{"compound": "La2STe2", "space_group": "Cmc2_1, orthorhombic", "system": "point defect Sb(Te) (10-fold site), 1 out of 12", "method": "HSE06", "calculated largest energy gap near the Fermi level [eV]": 0.968, "calculated energy of the lowest unoccupied state relative to the highest occupied state [eV]": 0.968, "total spin magnetic moment of the cell [μB]": 1, "largest atomic spin magnetic moment [μB]": 0.461}
{"compound": "Mo2Re2S5Se3", "space_group": "Pm, monoclinic", "method": "r²SCAN+rVV10+SOC", "remark": "doubtful: it includes the strain energy of another functional's geometry", "E_f [eV atom⁻¹]": -0.64}
{"compound": "(11-20) Ca2BiS surface", "space_group": "R-3m, rhombohedral", "system": "6.0 Å thick layer", "method": "LDA", "remark": "doubtful: it includes the strain energy of another functional's geometry", "surface energy [J m⁻²]": 0.83}
{"compound": "TiCoAl4", "space_group": "Amm2, orthorhombic", "system": "point defect V(Ti)⁰, 36-atom cell, μ_i = μ_i(pure element)", "method": "r²SCAN+rVV10", "formation energy [eV]": 1.75}
{"compound": "Sc5In4Ga", "space_group": "P4/mmm, tetragonal", "system": "point defect Sc(Ga)⁰, 40 atoms/cell", "method": "PBEsol", "DOS near E_F (about ±0.4 eV) [states/eV per atom]": 0.916}
{"compound": "Ni2InSn", "space_group": "Pmm2, orthorhombic", "system": "point defect Co(Ni) (site 1 of 4), 1 out of 12", "method": "PBEsol", "DOS near E_F (about ±0.4 eV) [states/eV per atom]": 0.525}
{"compound": "Bi2Si3O9", "space_group": "P63/m", "method": "RS-DDH", "calculated largest energy gap near the Fermi level [eV]": 6.405, "calculated energy of the lowest unoccupied state relative to the highest occupied state [eV]": 6.405}
{"compound": "Sr2Au4Al3Ge", "space_group": "P-4m2, tetragonal", "system": "point defect V(Al)⁰ (4-fold site), 40-atom cell, μ_i = μ_i(pure element)", "method": "r²SCAN+SOC", "remark": "doubtful: it includes the strain energy of another functional's geometry", "formation energy [eV]": 0.57}